First-principles data

Compound, System, Theory, Remark, "Effective thin-film piezoelectric coefficient d33,f (substrate-clamped, along the surface normal) [pm/V]"
Y-substituted wurtzite GaN (33.3% cation-site substitution), "(0001)-oriented film at -3% biaxial strain, single Ga32Y16N48 special quasirandom structure, monodomain", r2SCAN+rVV10, this method missed its lab check, 3.76